Computed values

With r2SCAN, we obtain for Sc6GeS5 (space group C2/m) (species: S) a reaction energy for loss of solid sulfur of 3.74 eV per S atom and a relative mass loss Δm/m0 for the first S removal step of 4.3 %.